Calculated properties

Formula & Symmetry & Method & Result \\
\hline
MgIn2Ga2 & P4/mbm & r²SCAN & magnitude of e²qQ/h at the In site 76.5 MHz; frequency of the uppermost In NQR line 12.1 MHz; principal EFG component V$_{zz}$ at the Ga site -2.95 ×10²¹ V/m²; asymmetry parameter of the electric field gradient at Ga 0.99; magnitude of e²qQ/h at the Ga site 12.2 MHz; frequency of the uppermost Ga NQR line 7.03 MHz \\
ZrZnGa & P6$_{3}$/mmc & r²SCAN & elastic modulus c$_{11}$ 240 GPa; elastic modulus c$_{12}$ 58.3 GPa; elastic modulus c$_{13}$ 82.9 GPa; elastic modulus c$_{33}$ 170 GPa; elastic modulus c$_{44}$ 103 GPa \\